First-principles data

formula; symmetry; case; functional; remark; result; measured
Hf3Zr3AlSn; R3, No. 146; (1+1) SL; rSCAN; -; density of states within about 0.4 eV of the Fermi level 1.110 states/eV per atom; -
ZrSnS2Te2; P3m1, No. 156; -; PBE+D3(BJ); -; density of states within about 0.4 eV of the Fermi level 0.324 states/eV per atom; -
hcp Ag; P63/mmc, No. 194; -; LDA; -; density of states within about 0.4 eV of the Fermi level 0.270 states/eV per atom; -
TiMo2RuC2; Imm2; -; r2SCAN; -; density of states within about 0.4 eV of the Fermi level 0.516 states/eV per atom; -
Nb2Mo4IrPt; Pm, No. 6; -; r2SCAN; -; density of states within about 0.4 eV of the Fermi level 0.991 states/eV per atom; -
VGeSe4; P-3m1, No. 164; (1+1) SL; LDA; doubtful: the average over energy may be far from the value at the Fermi level itself, and can even change the other way; density of states within about 0.4 eV of the Fermi level 0.575 states/eV per atom; -
LuZr; P-3m1; 2 + 2 superlattice; PBE; -; density of states within about 0.4 eV of the Fermi level 1.298 states/eV per atom; -
AlCdC2Ni6; P4/mmm, No. 123; (1+1) SL; LAK; -; density of states within about 0.4 eV of the Fermi level 0.510 states/eV per atom; -
Au2Bi2PNCl2; R3m, No. 160; (2+2) SL; vdW-DF-cx; -; density of states within about 0.4 eV of the Fermi level 0.403 states/eV per atom; -
Mo2PtAg; Pmm2, No. 25; -; PBE; -; density of states within about 0.4 eV of the Fermi level 0.682 states/eV per atom; -
Pt; Fm-3m, No. 225; -; PBEsol; -; "density of states within about 0.4 eV of the Fermi level 1.492 states/eV per atom; Drude plasma energy (mean over directions) 8.896 eV; resistivity times mean free path, ρλ (mean over directions) 3.453 10⁻¹⁶ Ω m²"; plasma energy = 5.1 eV
Co2NiPdSi3Ge; Pm, No. 6; (1+1) SL; PBEsol; -; density of states within about 0.4 eV of the Fermi level 0.392 states/eV per atom; -